| formula | symmetry | case | functional | electron affinity χ [eV] |
|---|---|---|---|---|
| HgC$_{4}$N$_{2}$H$_{4}$Br$_{2}$(100) surface | C2/m | film thickness 17.9 Å | HSE12s | 3.42 |